DFT results

Task: estimate the DFT (PBEsol) result for AsGa3NP (Cm, monoclinic) (under biaxial strain of +1% in the (001) plane, other dimensions fixed).
Answer: near-Fermi-level density of states (DOS, window half-width ≈ 0.4 eV) 0.034 states/eV per atom, total energy per atom referenced to zero strain 2.379 meV atom⁻¹ and average in-plane stress (tensile positive) 2.199 GPa

Q: What does rSCAN give for Co5Pd2Pt3 (P2/m, monoclinic) (ISPIN = 1)?
A: The near-Fermi-level density of states (DOS, window half-width ≈ 0.4 eV) is 2.047 states/eV per atom.

Task: estimate the DFT-LDA result for AgAs2CuMn2 (Pm, monoclinic) (uniaxially strained by +1.5% along [100]).
Answer: near-Fermi-level density of states (DOS, window half-width ≈ 0.4 eV) 0.426 states/eV per atom and largest on-site spin moment 3.793 Bohr magnetons

When FeSn2 (C16 (CuAl2 type), I4/mcm) is measured, the ordered moment is 1.64 μB (for Fe, 5 K).
Task: estimate the rSCAN result for FeSn2 (Fmmm, orthorhombic).
Answer: near-Fermi-level density of states (DOS, window half-width ≈ 0.4 eV) 0.401 states/eV per atom and largest on-site spin moment 2.437 Bohr magnetons

Task: estimate the DFT (PBEsol) result for Cu2TaZr (P4mm, tetragonal) (under an applied pressure of 6 GPa).
Answer: near-Fermi-level density of states (DOS, window half-width ≈ 0.4 eV) 0.854 states/eV per atom

Task: estimate the PBE+D3(BJ) result for ordered Sn0.5Ge0.5Se2 (P-3m1, trigonal) (sheared by +1.5% between the [0001] and [1-100] axes).
Answer: near-Fermi-level density of states (DOS, window half-width ≈ 0.4 eV) 0.264 states/eV per atom, total energy per atom referenced to zero strain -0.008 meV atom⁻¹ and shear stress 0.031 GPa

Q: What does rVV10 give for ReMoO6 (P21/m)?
A: The near-Fermi-level density of states (DOS, window half-width ≈ 0.4 eV) is 0.206 states/eV per atom.

Task: estimate the DFT (PBE) result for CoO2SeSr (P4/mmm, tetragonal) (remark: doubtful: the average over energy may be far from the value at the Fermi level itself, and can even change the other way).
Answer: near-Fermi-level density of states (DOS, window half-width ≈ 0.4 eV) 0.754 states/eV per atom

Task: estimate the rev-vdW-DF2 result for ClN2P (P3m1, trigonal).
Answer: near-Fermi-level density of states (DOS, window half-width ≈ 0.4 eV) 0.388 states/eV per atom

Q: What does GFN1-xTB (tight binding) give for ordered NbS0.25Se1.75 (P3m1, trigonal)?
A: The near-Fermi-level density of states (DOS, window half-width ≈ 0.4 eV) is 1.058 states/eV per atom.

Q: What does rev-vdW-DF2 give for PtNi7Si8 (Cm) (at 2.5 GPa)?
A: The near-Fermi-level density of states (DOS, window half-width ≈ 0.4 eV) is 0.284 states/eV per atom.

As measured, FeNaO2 (β, Pna21) has an ordered moment of 4.2 μB (for Fe, 290 K).
Q: What does DFT (PBEsol) give for FeNaO2 (R-3m, rhombohedral) (ferromagnetic configuration) (remark: doubtful: the run may have ended in a false, metastable or unconverged electronic or spin state)?
A: The near-Fermi-level density of states (DOS, window half-width ≈ 0.4 eV) is 0.993 states/eV per atom and the largest on-site spin moment is 0.000 Bohr magnetons.

Task: estimate the optB88-vdW result for ordered TiS0.25Se0.25Te1.5 (P3m1, trigonal) (remark: doubtful).
Answer: near-Fermi-level density of states (DOS, window half-width ≈ 0.4 eV) 0.560 states/eV per atom

Q: What does DFT (PBEsol) give for B6PtRh5 (R32, rhombohedral) (+0.5% biaxial strain parallel to (0001))?
A: The near-Fermi-level density of states (DOS, window half-width ≈ 0.4 eV) is 0.235 states/eV per atom, the total energy per atom referenced to zero strain is 0.440 meV atom⁻¹ and the average in-plane stress (tensile positive) is 1.476 GPa.

Q: What does DFT (PBE) give for HfSi4W (P2/c, monoclinic)?
A: The near-Fermi-level density of states (DOS, window half-width ≈ 0.4 eV) is 0.305 states/eV per atom.

Task: estimate the DFT (r2SCAN) result for O8TiV3 (Cm, monoclinic) (-1.2% biaxial strain parallel to (001)).
Answer: near-Fermi-level density of states (DOS, window half-width ≈ 0.4 eV) 0.244 states/eV per atom, degree of spin polarisation around EF 99.72 %, largest on-site spin moment 1.235 Bohr magnetons, total energy per atom referenced to zero strain 3.993 meV atom⁻¹ and average in-plane stress (tensile positive) -4.342 GPa